{"compound": "BiCrO₃", "space_group": "C2/c, #15", "method": "r2SCAN+U", "maximum phonon wavenumber [cm^-1]": 693, "⟨ωph⟩ [cm^-1]": 328, "equivalent Debye temperature for the first phonon frequency moment [K]": 629, "largest gap in the vibrational density of states (VDOS) [cm^-1]": 28, "zero-point energy (ZPE) [meV/atom]": 61.0, "cv at 298 K [J g⁻¹ K⁻¹]": 0.319}
{"compound": "Mg3SiO4F2", "space_group": "Pnma", "method": "r2SCAN meta-GGA", "maximum phonon wavenumber [cm^-1]": 1057, "highest zone-center longitudinal optical phonon frequency [cm^-1]": 1057, "⟨ωph⟩ [cm^-1]": 426, "equivalent Debye temperature for the first phonon frequency moment [K]": 818, "largest gap in the vibrational density of states (VDOS) [cm^-1]": 184, "zero-point energy (ZPE) [meV/atom]": 79.3}